Calculated properties

According to DD-PBE0 on HSE06 geometries, a nearest-neighbor V_O–Nb_Hf pair in monoclinic HfO2 (0 charge state, spin-1/2, at the O site with 4 Hf neighbors at an average distance of 2.20 Å, near-C1 symmetry) has a net spin magnetization summed over all Hf sites of 0.02 electrons, a net spin magnetization summed over all Nb sites of 0.79 electrons and a net spin magnetization summed over all O sites of 0.19 electrons.